DFT-HSE06 run on Sr3Pd7In2 (C2/m), neutral In vacancy, 36-atom cell finished: near-Fermi-level density of states (DOS, window half-width ≈ 0.4 eV) = 0.320 states/eV per atom
PET-OMat-S (machine-learned potential) run on hexagonal Hf6CrSnPb (P-6, No. 174) finished: bulk elastic modulus = 100 GPa
DFT-PBEsol run on Nb5Ir4Zn (P4/mmm), neutral Nb vacancy (site 1 of 3), 40-atom cell, from the pure elements finished: E_f = 2.61 eV
HISS run on orthorhombic CoNi2Te2(010) surface (Ibam, No. 72), slab thickness = 20.7 Å finished: calculated band gap = 0.00 eV
DFT-HSE06 run on NbPtGe (Pnma), (001) surface, 7.5 Å film finished: work function Φ = 4.49 eV
PBEsol+DMFT run on Fe2CoNi4 (R3m) finished: calculated band gap = 0.00 eV
rVV10 run on orthorhombic Mg2ZnSn5O8 (Pmm2, No. 25) finished: calculated width of the largest electronic gap close to E_F = 1.335 eV, calculated electronic gap between occupied and empty levels = 1.335 eV
DFT-r2SCAN run on monoclinic FeSeS (P2/m, No. 10) finished: a = 4.632 angstrom, lattice constant b = 3.485 angstrom, c-axis length = 5.590 angstrom, density = 6.146 g/cm^3, mean nearest-neighbour distance = 2.288 angstrom, mean bond length at the Se site for 4-fold coordination = 2.347 angstrom
DFT-HSE06 run on cubic ZrPtNi4 (F-43m, No. 216), neutral antisite Ni on the Pt sublattice (Ni(Pt)), cell size N_atoms = 24 finished: near-Fermi-level density of states (DOS, window half-width ≈ 0.4 eV) = 0.558 states/eV per atom
DFT-HSE06 run on orthorhombic IrRh(001) surface (Pmmn, No. 59), slab thickness = 10.8 Å finished: calculated band gap = 0.00 eV
DFT-PBEsol run on trigonal AlBN2 (P3m1, No. 156), Ge dopant on a B site (Ge(B)), substituted fraction x = 1/9 finished: cell spin magnetic moment = 1 μ_B, maximum site-projected spin moment = 0.128 μ_B
DFT (LDA) run on CoNiCu2 (R3m), (11-20) surface, 5.0 Å film finished: near-Fermi-level density of states (DOS, window half-width ≈ 0.2 eV) = 1.041 states/eV per atom, spin polarisation near the Fermi level = -62.45 %, maximum site-projected spin moment = 1.808 μ_B
DFT-r2SCAN run on trigonal La3AgAl3Ge2 (P31m, No. 157), neutral Ge vacancy defect (Vac(Ge)), cell size N_atoms = 27 (remark: doubtful: the result may have an error that comes from the set-up or the analysis) finished: average outward displacement of the defect's nearest neighbors = -0.023 angstrom
DFT-HSE06 run on tetragonal EuCo2Si2 (I4/mmm, No. 139) finished: near-Fermi-level density of states (DOS, window half-width ≈ 0.4 eV) = 0.309 states/eV per atom, spin polarisation near the Fermi level = 25.38 %, maximum site-projected spin moment = 6.904 μ_B
SOGGA run on Hg5ZnSeTe5 (P1), S substituting for Te (site 2 of 5), 1 in 15 finished: calculated electronic gap between occupied and empty levels = 0.000 eV
DFT-r2SCAN run on ZnGeO3 (Pnma), (100) surface, 5.1 Å film finished: E_vac − E_CBM = 4.61 eV
DFT-PBEsol run on rhombohedral RbTlI2 (R3m, No. 160), Pb dopant on a Tl site (Pb(Tl)), substituted fraction x = 1/7 (remark: doubtful: the moment doesn't fit the electron count, so bands are partly filled on this k-mesh) finished: cell spin magnetic moment = 0.750 μ_B, maximum site-projected spin moment = 0.281 μ_B
HSE06+D3(BJ) run on trigonal Li2TeCl6 (P-31m, No. 162) finished: calculated width of the largest electronic gap close to E_F = 3.448 eV, calculated electronic gap between occupied and empty levels = 3.448 eV
PBEsol+DMFT run on half-Heusler TmNiSb(110) surface, slab thickness = 6.6 Å finished: max. long-lived d moment (PM state) = 0.084 μ_B, highest instantaneous on-site magnetic moment of the d electrons = 0.965 μ_B, mass enhancement m*/m = 1.155
DFT-r2SCAN run on Be3HgTeS3 (R3m) finished: CBM effective mass = 0.22 m_0
v2-sregTM run on trigonal BaYPt2P2(11-20) surface (P-3m1, No. 164), slab thickness = 6.2 Å finished: near-Fermi-level density of states (DOS, window half-width ≈ 0.2 eV) = 0.802 states/eV per atom
DFT-r2SCAN run on Ti11SbAl4C8 (Aem2), far pair finished: shortest Sb–Sb distance = 5.297 angstrom
DFT-PBEsol run on monoclinic RuSeTe (P21/c, No. 14) (remark: without LO-TO splitting) finished: top zone-centre optical mode = 265 cm^-1
DFT-r2SCAN run on cubic IrRhIn2 (Fm-3m, No. 225), Co dopant on an Ir site (Co(Ir)), substituted fraction x = 1/8 finished: a = 6.422 angstrom, mean dopant-site bond length (CN = 8) = 2.755 angstrom, atomic volume change ΔΩ/Ω_0 = -0.390 %